First-principles data

formula & symmetry & case & functional & remark & result \\
\hline
ErZnAsO & R-3m, no. 166 & using the LaZnAsO cell parameters & DFT-HSE06 & doubtful: the run may have ended in a false, metastable or unconverged electronic or spin state & density of states N(E) averaged over approximately EF ± 0.2 eV 0.911 states/eV per atom; spin polarization near EF -89.07 %; maximum local spin moment 2.718 Bohr magnetons \\
rock-salt TiN & Fm-3m & - & LAK & - & density of states N(E) averaged over approximately EF ± 0.2 eV 0.427 states/eV per atom; mean Fermi speed 7.040 10⁵ m/s \\
La3GaO & Pm-3m & - & DFT-PBEsol & - & density of states N(E) averaged over approximately EF ± 0.2 eV 0.630 states/eV per atom; isotropic shear modulus μ (Hill approximation) 37.67 GPa; VRH Young's modulus 96.78 GPa; elastic stiffness c11 144.3 GPa; elastic stiffness c12 40.12 GPa; elastic stiffness c44 30.25 GPa \\
Ti3ZnN & Pm-3m, no. 221 & - & revTPSS & - & density of states N(E) averaged over approximately EF ± 0.2 eV 0.662 states/eV per atom \\
ZrSi2 & Cmcm, no. 63 & P = 9 GPa & MS-PBEl & - & density of states N(E) averaged over approximately EF ± 0.2 eV 0.190 states/eV per atom \\
Ta2VSi2C5 & P3m1, no. 156 & - & DFT-r2SCAN & - & density of states N(E) averaged over approximately EF ± 0.2 eV 0.383 states/eV per atom \\
TiV2Cr & P4/mmm, no. 123 & - & DFT-HSE06 & - & density of states N(E) averaged over approximately EF ± 0.2 eV 0.960 states/eV per atom; mean Fermi speed 3.550 10⁵ m/s \\
V5Zn & Cmmm, no. 65 & using the V5Au cell parameters & DFT-HSE06 & - & density of states N(E) averaged over approximately EF ± 0.2 eV 0.584 states/eV per atom \\
ScPt2Ga & I-4m2 & - & BEEF-vdW & - & density of states N(E) averaged over approximately EF ± 0.2 eV 0.361 states/eV per atom; mean Fermi speed 5.937 10⁵ m/s \\
OsGa & Pm-3m, no. 221 & using the FeGa cell parameters & DFT-PBEsol & - & density of states N(E) averaged over approximately EF ± 0.2 eV 0.561 states/eV per atom; mean Fermi speed 7.631 10⁵ m/s \\
AgRu2 & P6_3/mmc, no. 194 & - & DFT-PBEsol & - & density of states N(E) averaged over approximately EF ± 0.2 eV 1.096 states/eV per atom; orientationally averaged unscreened plasma frequency 6.468 eV; basal-plane Drude plasma energy ħω_p 6.973 eV; intraband plasma frequency ωp (E ∥ c) 5.318 eV; direction-averaged ρλ 5.890 10⁻¹⁶ Ω m²; ρ0λ within the basal plane 4.870 10⁻¹⁶ Ω m² \\
MoPt2-type VPt2 & Immm, no. 71 & -1.5% (010) biaxial strain & WC & - & density of states N(E) averaged over approximately EF ± 0.2 eV 0.664 states/eV per atom; mean Fermi speed 4.865 10⁵ m/s \\
Ru7Pd & Im-3m, no. 229 & - & LAK & - & density of states N(E) averaged over approximately EF ± 0.2 eV 2.023 states/eV per atom \\
PtGe2 & Pnnm, no. 58 & uniaxially strained by +1.2% along [001] & DFT-PBEsol & - & density of states N(E) averaged over approximately EF ± 0.2 eV 0.375 states/eV per atom; strain energy 0.921 meV atom⁻¹; applied uniaxial stress (σ > 0 for tension) 1.153 GPa \\
ZrNb2Si6 & C222, no. 21 & - & DFT-HSE06 & - & density of states N(E) averaged over approximately EF ± 0.2 eV 0.182 states/eV per atom \\
AlGa3N3Sb & Cm, no. 8 & - & DFT-r2SCAN & - & density of states N(E) averaged over approximately EF ± 0.2 eV 0.165 states/eV per atom \\
SbRh3 & Pm-3m, no. 221 & -2.4% (001) biaxial strain & DFT (LDA) & - & density of states N(E) averaged over approximately EF ± 0.2 eV 0.570 states/eV per atom; mean Fermi speed 3.513 10⁵ m/s; strain energy 19.51 meV atom⁻¹; direction-averaged in-plane stress σip (positive for tension) -9.274 GPa \\
In3Ni2 & Immm, no. 71 & - & DFT-r2SCAN & - & density of states N(E) averaged over approximately EF ± 0.2 eV 0.334 states/eV per atom \\
Ti3Si & Pm-3n, no. 223 & - & DFT (LDA) & - & density of states N(E) averaged over approximately EF ± 0.2 eV 1.420 states/eV per atom \\
LaAu4 & I4/mmm, no. 139 & - & optB86b-vdW & - & density of states N(E) averaged over approximately EF ± 0.2 eV 0.352 states/eV per atom \\
NbVMo4 & Cmmm, no. 65 & - & BEEF-vdW & - & density of states N(E) averaged over approximately EF ± 0.2 eV 0.531 states/eV per atom \\
Ta5Zr & Cmmm, no. 65 & - & DFT-r2SCAN & - & density of states N(E) averaged over approximately EF ± 0.2 eV 1.418 states/eV per atom \\
Sn3AuN & Pm-3m & - & DFT-PBEsol & doubtful & density of states N(E) averaged over approximately EF ± 0.2 eV 0.694 states/eV per atom \\
AgLaYAl & F-43m, no. 216 & using the MgLaYAl cell parameters & DFT-PBEsol & - & density of states N(E) averaged over approximately EF ± 0.2 eV 1.073 states/eV per atom; mean Fermi speed 2.017 10⁵ m/s; orientationally averaged unscreened plasma frequency 1.769 eV; direction-averaged ρλ 35.59 10⁻¹⁶ Ω m² \\